DFT results

rhombohedral Ti2HfC2 [R-3m] by optB88-vdW (remark: doubtful: it includes the strain energy of another functional's geometry) -> formation enthalpy -0.9 eV per atom
cubic ordered Mg0.5Zn0.5Sc [Fm-3m] by MS-PBEl -> cell volume per atom 21 Å³ per atom
YRu2Cu2C [P4/mmm] by PBEsol -> (ρλ)_ab 12.11 10⁻¹⁶ Ω m², (ρλ)_c 14.47 10⁻¹⁶ Ω m², Hill-averaged Poisson ratio 0.355, polycrystalline longitudinal sound velocity 5.674 km s⁻¹, transverse sound velocity v_t of the polycrystalline aggregate 2.692 km s⁻¹, elastic Debye temperature θ_D 372.6 K
hexagonal SnWS2Se2 [P-6m2] by MS2 -> density of electronic states g(E) within roughly 0.2 eV on either side of the Fermi level 0.276 states/eV per atom
tetragonal SnAu2MgCa [I-4m2], on the lattice of SrMgAu2Sn by PBEsol (remark: without LO-TO splitting) -> highest-frequency Γ mode without LO–TO splitting 226 cm⁻¹
MgCdZn2Te3S [Cm] by HISS (remark: doubtful: it includes the strain energy of another functional's geometry) -> MgCdZn2S4–MgCdZn2Te4 mixing energy (P-42m endmembers as reference) 38.29 meV/atom
trigonal AlSi2HS [P3m1], on the lattice of GaSi2HS by HSE06 -> calculated energy gap 1.9 eV
Rh6SnSb [Fm-3m] by PBEsol (remark: without LO-TO splitting) -> highest-frequency Γ mode without LO–TO splitting 240 cm⁻¹
tetragonal Ir2HfB2 [I4/mmm] by BEEF-vdW -> frequency of the lowest Γ-point optical mode (negative values denote imaginary frequencies) 101.1 cm⁻¹
monoclinic Cu8NbTaTi2 [C2/m] by r²SCAN -> shortest Ta–X distance (X in the first shell) 2.542 Å, longest Ta–neighbour distance in the first coordination sphere 2.759 Å
1T-TiSe2 [P-3m1] by LDA -> density of electronic states g(E) within roughly 0.4 eV on either side of the Fermi level 0.386 states/eV per atom
Mg4Ga2AsPN8 [Pm] by PET-MAD-S 1.6 (machine-learned potential) -> bulk elastic modulus 156 GPa